First-principles data

With LDA, we obtain for the Ni3Al(001) surface (space group Pmmn) (8.6 Å film) a density of states within about 0.2 eV of the Fermi energy of 1.290 states/eV per atom.
With HSE06, we obtain for BaMg2AgGa (space group I4mm) a density of states within about 0.2 eV of the Fermi energy of 0.727 states/eV per atom.
With r2SCAN, we obtain for a (101) film of Ag2In (about 8 Å thick ({610} on the underlying cubic axes)) a density of states within about 0.2 eV of the Fermi energy of 0.352 states/eV per atom.
Calculations on the Ti2Mo6Al(001) surface (space group C2/m) (9.6 Å film) with r2SCAN yield a density of states within about 0.2 eV of the Fermi energy of 0.780 states/eV per atom.
With HSE06, we obtain for the Pd6Au2Ag(100) surface (space group C2/m) (8.4 Å film) a density of states within about 0.2 eV of the Fermi energy of 0.719 states/eV per atom.
With BEEF-vdW, we obtain for YPt2GaGe (space group P4/nmm) a density of states within about 0.2 eV of the Fermi energy of 0.567 states/eV per atom.
Calculations on anti-NiAs-type RhB with LDA yield a density of states within about 0.2 eV of the Fermi energy of 0.135 states/eV per atom.
Calculations on Fe4Pt2Pd2Ni (space group C2/m) with HSE06 yield a density of states within about 0.2 eV of the Fermi energy of 0.324 states/eV per atom, a degree of spin polarisation around EF of -36.46 % and a maximum local spin moment of 3.430 μB.
With r2SCAN, we obtain for In2Se (space group P63/mmc) a density of states within about 0.2 eV of the Fermi energy of 0.302 states/eV per atom.
Calculations on BaCaZn2Ge2 (space group P-3m1) with SOGGA yield a density of states within about 0.2 eV of the Fermi energy of 0.203 states/eV per atom.
With LDA, we obtain for the L21 MgNi2Sb(110) surface (10.8 Å film) a density of states within about 0.2 eV of the Fermi energy of 0.547 states/eV per atom.
With PBEsol, we obtain for the (100) surface of RuCuAl4 (space group P4/nbm) (11.9 Å film) (remark: doubtful) a density of states within about 0.2 eV of the Fermi energy of 0.406 states/eV per atom.
With HSE06, we obtain for the Bi2Pd(110) surface (space group Fm-3m) (11.9 Å film) a density of states within about 0.2 eV of the Fermi energy of 0.312 states/eV per atom.
Calculations on NbWTe4 (space group Cm) with rev-vdW-DF2 yield a density of states within about 0.2 eV of the Fermi energy of 0.548 states/eV per atom.
Calculations on the CrRh2(010) surface (space group Cmcm) (6.8 Å film) with r2SCAN yield a density of states within about 0.2 eV of the Fermi energy of 1.466 states/eV per atom.
Calculations on the PdCu8(100) surface (space group I4/mmm) (15.3 Å film) with r2SCAN (remark: doubtful) yield a density of states within about 0.2 eV of the Fermi energy of 0.350 states/eV per atom.
Calculations on a (110)-oriented film of ZrPd2In (about 7 Å thick, with Al for the outermost In) with r2SCAN (remark: doubtful) yield a density of states within about 0.2 eV of the Fermi energy of 0.644 states/eV per atom.
With PBEsol, we obtain for the Co4Pt3(001) surface (space group I4/mmm) (12.5 Å film) a density of states within about 0.2 eV of the Fermi energy of 1.091 states/eV per atom, a degree of spin polarisation around EF of -49.73 % and a maximum local spin moment of 1.871 μB.
With PBEsol, we obtain for the (001) surface of PdNi4S8 (space group F-43m) (14.2 Å film) a density of states within about 0.2 eV of the Fermi energy of 0.532 states/eV per atom.
Calculations on the La3Pt2NiSn3(10-10) surface (space group P-62m) (13.1 Å film) with HSE06 yield a density of states within about 0.2 eV of the Fermi energy of 0.406 states/eV per atom.
With r2SCAN, we obtain for a (010)-oriented film of WIrRh (about 9 Å thick (on the ordered crystal's own axes), with Co for the outermost Ir) a density of states within about 0.2 eV of the Fermi energy of 0.850 states/eV per atom, a degree of spin polarisation around EF of -20.51 % and a maximum local spin moment of 1.880 μB.
With PBEsol, we obtain for the (010) surface of Ag5Cu (space group Amm2) (5.6 Å film) a density of states within about 0.2 eV of the Fermi energy of 0.365 states/eV per atom.
Calculations on the tetragonal CeC2(110) surface (15.7 Å film) with MS1 (remark: doubtful: the average over energy may be far from the value at the Fermi level itself, and can even change the other way) yield a density of states within about 0.2 eV of the Fermi energy of 1.494 states/eV per atom.
Calculations on the Rh3BSn(100) surface (space group I4/mcm) (8.6 Å film) with HSE06 yield a density of states within about 0.2 eV of the Fermi energy of 0.241 states/eV per atom.
Calculations on the AuSn2Sb(11-20) surface (space group R-3m) (8.4 Å film) with LDA (VWN) yield a density of states within about 0.2 eV of the Fermi energy of 0.454 states/eV per atom.
With HISS, we obtain for YPt3As (space group I4mm) a density of states within about 0.2 eV of the Fermi energy of 0.305 states/eV per atom.
Calculations on the Ta2MoGa(110) surface (space group P4/mmm) (7.0 Å film) with PBEsol yield a density of states within about 0.2 eV of the Fermi energy of 0.729 states/eV per atom.
Calculations on the SrLa5Ag6(010) surface (space group Cmmm) (8.0 Å film) with WC yield a density of states within about 0.2 eV of the Fermi energy of 1.120 states/eV per atom.
With r²SCAN+rVV10, we obtain for the NiAgBi2(10-10) surface (space group P-3m1) (11.1 Å film) a density of states within about 0.2 eV of the Fermi energy of 0.461 states/eV per atom.
Calculations on a (001)-oriented film of MgCu4P2 (about 9 Å thick (on the ordered crystal's own axes)) with PBEsol yield a density of states within about 0.2 eV of the Fermi energy of 0.169 states/eV per atom.
With PBEsol, we obtain for a (100)-oriented film of PdAu4In (about 9 Å thick (on the ordered crystal's own axes), with Cu for the outermost Au) (remark: doubtful) a density of states within about 0.2 eV of the Fermi energy of 0.500 states/eV per atom.
Calculations on the LaIrSbO(100) surface (space group P4/nmm) (10.5 Å film) with vdW-DF-C09 yield a density of states within about 0.2 eV of the Fermi energy of 0.295 states/eV per atom.